Q: What does DSH give for Li5PS (P4/mmm) (under uniaxial strain of -0.8% in the [001] direction)?
A: The calculated direct gap E_g,dir is 3.387 eV.

Q: What does MACE-MPA-0 (machine-learned potential) give for In4Al3PAs6 (R3m)?
A: The K_0 is 62 GPa.

As measured, YSi2 (I41/amd) has a = 4.04, c = 13.42 Å (alpha-ThSi2 type) and a density of 4.39 g/cm³ (tetragonal, theoretical density).
Q: What does r²SCAN give for ThSi2-type YSi2 (I4_1/amd)?
A: The cell parameter a is 3.977 Å, the length of lattice vector c is 14.55 Å, the density is 4.187 g/cm^3, the average nearest-neighbor distance is 2.582 Å, the distance from silicon to the closest atom in its first coordination shell is 2.345 Å and the maximum first-shell bond length around silicon is 2.396 Å.

Q: What does PET-OMat-S (machine-learned potential) give for HfV2Al4 (I4/mmm)?
A: The enthalpy of formation is -0.32 eV per atom.

Q: What does PET-OMat-S (machine-learned potential) give for NbMnRuIr (F-43m) (remark: without LO-TO splitting)?
A: The highest optical phonon frequency at Γ is 214 1/cm.

Task: estimate the PET-OMAD-S (machine-learned potential) result for LaAlSeS (Pm) (+1.6% biaxial strain in the (001) plane).
Answer: lowest q = 0 optical phonon frequency ν_opt (minus sign if imaginary) 89.55 1/cm

Q: What does LDA give for AlTeS (Cmcm) (pressure: 4.5 GPa)?
A: The near-Fermi-level density of states (DOS, window half-width ≈ 0.2 eV) is 0.265 states/eV per atom.

Task: estimate the r2SCAN+D3(BJ) result for Mg2Sc3AlO8 (R-3m) (remark: doubtful).
Answer: hole effective mass m_h* harmonically averaged over directions 1.204 m_0

Q: What does HSEsol+SOC give for NbO (Pm-3m) (+1% equibiaxial strain in (110))?
A: The near-Fermi-level density of states (DOS, window half-width ≈ 0.2 eV) is 0.244 states/eV per atom, the energy relative to the unstrained structure is 4.208 meV per atom and the mean in-plane stress σ_∥ (positive = tensile) is 5.458 GPa.

Task: estimate the PBEsol result for Ba4CaSe5 (R-3m).
Answer: total (electronic + ionic) dielectric constant 13.7

Task: estimate the PBEsol+DMFT result for CrB4 (Immm) (+1.6% biaxial strain in the (001) plane).
Answer: largest lasting magnetic moment of any d shell in the paramagnetic regime 0.044 μ_B, maximum instantaneous local moment of a d shell 1.792 μ_B and quasiparticle mass enhancement 1/Z 1.113

Task: estimate the PBEsol result for MoP4 (C2/m).
Answer: near-Fermi-level density of states (DOS, window half-width ≈ 0.2 eV) 0.335 states/eV per atom, free-carrier plasma energy averaged over all directions 2.948 eV and direction-averaged ρλ 24.19 10⁻¹⁶ Ω m²